| Formula | Space group | Theory | Mean distance from Ge to its nearest neighbour [Å] |
|---|---|---|---|
| Mo3Co3Ge2Si2 | Pm | DFT (r2SCAN) | 2.250 |
| Ge3C2 | Cm | DFT-PBE | 2.126 |